Calculated properties

Q: What does r2SCAN give for ZnCuIrMg in Pmmm (remark: metallic, and in good metals electrons carry most of the heat)?
A: The B/G is 2.22, the longitudinal wave speed cL is 4.78 km s⁻¹, the shear sound velocity is 2.53 km s⁻¹, the average elastic wave velocity vm is 2.83 km s⁻¹, the Debye temperature TD is 352 K and the κ_min is 0.95 W/m-K.

Task: estimate the r2SCAN result for Mn3C2 in R-3c (remark: metallic, and in good metals electrons carry most of the heat).
Answer: B/G 2.22, longitudinal wave speed cL 7.66 km s⁻¹, shear sound velocity 4.06 km s⁻¹, average elastic wave velocity vm 4.54 km s⁻¹, Debye temperature TD 637 K and κ_min 2.0 W/m-K

Q: What does r2SCAN give for BaMgIn2Al in I-4m2 (remark: metallic, and in good metals electrons carry most of the heat)?
A: The B/G is 1.42, the longitudinal wave speed cL is 4.09 km s⁻¹, the shear sound velocity is 2.46 km s⁻¹, the average elastic wave velocity vm is 2.72 km s⁻¹, the Debye temperature TD is 267 K and the κ_min is 0.55 W/m-K.

Task: estimate the r²SCAN+U result for W2Gd2O7 in I4_1/a.
Answer: B/G 2.38, longitudinal wave speed cL 5.75 km s⁻¹, shear sound velocity 2.98 km s⁻¹, average elastic wave velocity vm 3.34 km s⁻¹, Debye temperature TD 425 K and κ_min 1.2 W/m-K

Task: estimate the r2SCAN result for AlNbRu2 in Fm-3m.
Answer: B/G 1.84, longitudinal wave speed cL 6.83 km s⁻¹, shear sound velocity 3.84 km s⁻¹, average elastic wave velocity vm 4.27 km s⁻¹, Debye temperature TD 520 K and κ_min 1.4 W/m-K

Task: estimate the r2SCAN result for SnRhSbO6 in P4_2nm.
Answer: B/G 2.25, longitudinal wave speed cL 7.08 km s⁻¹, shear sound velocity 3.74 km s⁻¹, average elastic wave velocity vm 4.18 km s⁻¹, Debye temperature TD 552 K and κ_min 1.6 W/m-K

Q: What does r2SCAN give for KNOF2 in Pnma?
A: The B/G is 2.16, the longitudinal wave speed cL is 3.69 km s⁻¹, the shear sound velocity is 1.97 km s⁻¹, the average elastic wave velocity vm is 2.20 km s⁻¹, the Debye temperature TD is 262 K and the κ_min is 0.68 W/m-K.

Q: What does r2SCAN give for TiCaSeO6 in P-31c?
A: The B/G is 2.07, the longitudinal wave speed cL is 6.96 km s⁻¹, the shear sound velocity is 3.77 km s⁻¹, the average elastic wave velocity vm is 4.21 km s⁻¹, the Debye temperature TD is 548 K and the κ_min is 1.5 W/m-K.

Task: estimate the r2SCAN result for MgNiPt2 in P4/mmm (remark: metallic, and in good metals electrons carry most of the heat).
Answer: B/G 2.22, longitudinal wave speed cL 4.57 km s⁻¹, shear sound velocity 2.43 km s⁻¹, average elastic wave velocity vm 2.71 km s⁻¹, Debye temperature TD 334 K and κ_min 0.90 W/m-K

Q: What does r2SCAN give for Ag5Ba6Ge in Immm (remark: metallic, and in good metals electrons carry most of the heat)?
A: The B/G is 2.07, the longitudinal wave speed cL is 2.72 km s⁻¹, the shear sound velocity is 1.48 km s⁻¹, the average elastic wave velocity vm is 1.65 km s⁻¹, the Debye temperature TD is 152 K and the κ_min is 0.30 W/m-K.

Task: estimate the r2SCAN result for Cu3AsSe4 in I-42m.
Answer: B/G 2.60, longitudinal wave speed cL 4.29 km s⁻¹, shear sound velocity 2.16 km s⁻¹, average elastic wave velocity vm 2.42 km s⁻¹, Debye temperature TD 260 K and κ_min 0.62 W/m-K
As measured, Cu3AsSe4 (I-42m) has a longitudinal speed of sound of 3.5 km/s (298 K, ultrasound), a transverse speed of sound of 2.1 km/s (298 K, ultrasound) and a Debye temperature of 169 K (300 K).

Q: What does r²SCAN+rVV10 give for In2ZnTe2S2 in P1?
A: The B/G is 1.96, the longitudinal wave speed cL is 3.47 km s⁻¹, the shear sound velocity is 1.91 km s⁻¹, the average elastic wave velocity vm is 2.13 km s⁻¹, the Debye temperature TD is 207 K and the κ_min is 0.43 W/m-K.

Q: What does r2SCAN give for Au2RhY in P4/mmm (remark: metallic, and in good metals electrons carry most of the heat)?
A: The B/G is 3.01, the longitudinal wave speed cL is 3.90 km s⁻¹, the shear sound velocity is 1.87 km s⁻¹, the average elastic wave velocity vm is 2.11 km s⁻¹, the Debye temperature TD is 239 K and the κ_min is 0.62 W/m-K.

Q: What does r²SCAN+U give for AlVMoO6 in P42nm?
A: The B/G is 1.88, the longitudinal wave speed cL is 9.25 km s⁻¹, the shear sound velocity is 5.16 km s⁻¹, the average elastic wave velocity vm is 5.74 km s⁻¹, the Debye temperature TD is 795 K and the κ_min is 2.4 W/m-K.

Task: estimate the r2SCAN result for Sc5As2P2 in Cmce (remark: metallic, and in good metals electrons carry most of the heat).
Answer: B/G 1.75, longitudinal wave speed cL 6.17 km s⁻¹, shear sound velocity 3.52 km s⁻¹, average elastic wave velocity vm 3.91 km s⁻¹, Debye temperature TD 437 K and κ_min 1.0 W/m-K

Q: What does r2SCAN give for SrPt2Al5 in Immm (remark: metallic, and in good metals electrons carry most of the heat)?
A: The B/G is 1.64, the longitudinal wave speed cL is 4.88 km s⁻¹, the shear sound velocity is 2.83 km s⁻¹, the average elastic wave velocity vm is 3.14 km s⁻¹, the Debye temperature TD is 350 K and the κ_min is 0.82 W/m-K.

Q: What does r2SCAN give for ZrPt2O6 in P-31m?
A: The B/G is 2.40, the longitudinal wave speed cL is 6.12 km s⁻¹, the shear sound velocity is 3.17 km s⁻¹, the average elastic wave velocity vm is 3.55 km s⁻¹, the Debye temperature TD is 468 K and the κ_min is 1.4 W/m-K.

Q: What does r2SCAN give for Zn2Pt3Nb in P4/mmm (remark: metallic, and in good metals electrons carry most of the heat)?
A: The B/G is 2.45, the longitudinal wave speed cL is 4.63 km s⁻¹, the shear sound velocity is 2.38 km s⁻¹, the average elastic wave velocity vm is 2.67 km s⁻¹, the Debye temperature TD is 323 K and the κ_min is 0.87 W/m-K.

Q: What does r2SCAN give for In3CuRh4 in P4/mmm (remark: metallic, and in good metals electrons carry most of the heat)?
A: The B/G is 2.48, the longitudinal wave speed cL is 5.00 km s⁻¹, the shear sound velocity is 2.56 km s⁻¹, the average elastic wave velocity vm is 2.87 km s⁻¹, the Debye temperature TD is 342 K and the κ_min is 0.90 W/m-K.

Q: What does r2SCAN give for AuPd5P in P4/mmm (remark: metallic, and in good metals electrons carry most of the heat)?
A: The B/G is 3.45, the longitudinal wave speed cL is 4.53 km s⁻¹, the shear sound velocity is 2.07 km s⁻¹, the average elastic wave velocity vm is 2.33 km s⁻¹, the Debye temperature TD is 279 K and the κ_min is 0.78 W/m-K.

Task: estimate the r2SCAN result for Ta4ZnGa in P4/mcc (remark: metallic, and in good metals electrons carry most of the heat).
Answer: B/G 1.58, longitudinal wave speed cL 5.10 km s⁻¹, shear sound velocity 2.99 km s⁻¹, average elastic wave velocity vm 3.31 km s⁻¹, Debye temperature TD 386 K and κ_min 0.95 W/m-K

Task: estimate the r2SCAN result for Ir4Rh3Cr2 in C2/m (remark: metallic, and in good metals electrons carry most of the heat).
Answer: B/G 1.60, longitudinal wave speed cL 5.69 km s⁻¹, shear sound velocity 3.32 km s⁻¹, average elastic wave velocity vm 3.68 km s⁻¹, Debye temperature TD 458 K and κ_min 1.2 W/m-K

Q: What does r²SCAN+U+rVV10 give for molybdenum oxytrifluoride (MoOF3) in Cm?
A: The B/G is 1.32, the longitudinal wave speed cL is 5.03 km s⁻¹, the shear sound velocity is 3.09 km s⁻¹, the average elastic wave velocity vm is 3.41 km s⁻¹, the Debye temperature TD is 439 K and the κ_min is 1.2 W/m-K.

Task: estimate the r2SCAN result for Ti3Fe4Al in P4/mmm (remark: metallic, and in good metals electrons carry most of the heat).
Answer: B/G 1.79, longitudinal wave speed cL 7.33 km s⁻¹, shear sound velocity 4.15 km s⁻¹, average elastic wave velocity vm 4.61 km s⁻¹, Debye temperature TD 594 K and κ_min 1.6 W/m-K

Task: estimate the r2SCAN result for Ga2CuY2 in C2/m (remark: metallic, and in good metals electrons carry most of the heat).
Answer: B/G 1.57, longitudinal wave speed cL 4.93 km s⁻¹, shear sound velocity 2.89 km s⁻¹, average elastic wave velocity vm 3.21 km s⁻¹, Debye temperature TD 347 K and κ_min 0.79 W/m-K

Task: estimate the r²SCAN+rVV10 result for GeTeSe in P2_1/m.
Answer: B/G 1.30, longitudinal wave speed cL 3.04 km s⁻¹, shear sound velocity 1.87 km s⁻¹, average elastic wave velocity vm 2.07 km s⁻¹, Debye temperature TD 205 K and κ_min 0.42 W/m-K

Task: estimate the r²SCAN+rVV10 result for Ba2As2Se5 in P2_1.
Answer: B/G 1.84, longitudinal wave speed cL 3.15 km s⁻¹, shear sound velocity 1.76 km s⁻¹, average elastic wave velocity vm 1.96 km s⁻¹, Debye temperature TD 190 K and κ_min 0.39 W/m-K

Q: What does r2SCAN give for PtMnMgO6 in P-31c (remark: metallic, and in good metals electrons carry most of the heat)?
A: The B/G is 1.90, the longitudinal wave speed cL is 7.01 km s⁻¹, the shear sound velocity is 3.89 km s⁻¹, the average elastic wave velocity vm is 4.34 km s⁻¹, the Debye temperature TD is 604 K and the κ_min is 1.8 W/m-K.

Task: estimate the r²SCAN+rVV10 result for La2GeP in Cmcm (remark: metallic, and in good metals electrons carry most of the heat).
Answer: B/G 1.77, longitudinal wave speed cL 4.68 km s⁻¹, shear sound velocity 2.66 km s⁻¹, average elastic wave velocity vm 2.96 km s⁻¹, Debye temperature TD 292 K and κ_min 0.61 W/m-K

Task: estimate the r2SCAN result for Zn8Ag3La3 in Immm (remark: metallic, and in good metals electrons carry most of the heat).
Answer: B/G 3.24, longitudinal wave speed cL 3.73 km s⁻¹, shear sound velocity 1.74 km s⁻¹, average elastic wave velocity vm 1.96 km s⁻¹, Debye temperature TD 216 K and κ_min 0.55 W/m-K

Task: estimate the r2SCAN result for In3Zn4AgBa2 in P-4m2 (remark: metallic, and in good metals electrons carry most of the heat).
Answer: B/G 2.37, longitudinal wave speed cL 3.34 km s⁻¹, shear sound velocity 1.73 km s⁻¹, average elastic wave velocity vm 1.94 km s⁻¹, Debye temperature TD 198 K and κ_min 0.44 W/m-K

Q: What does r2SCAN give for Ba5Al9 in R-3m (remark: metallic, and in good metals electrons carry most of the heat)?
A: The B/G is 1.30, the longitudinal wave speed cL is 4.48 km s⁻¹, the shear sound velocity is 2.76 km s⁻¹, the average elastic wave velocity vm is 3.04 km s⁻¹, the Debye temperature TD is 298 K and the κ_min is 0.60 W/m-K.